Computed values

Compound  Method  E_final − E_initial for the jump [eV]
model B of the Si(001)–SiO2 interface at a strain of -3.0% with one silicon atom moving along the O–Si⁴⁺–O unit around site 1 (Si–O–Si = 123° and 150°)  HSE06 (VASP, on relaxed structures, arrangements: 3)  -0.840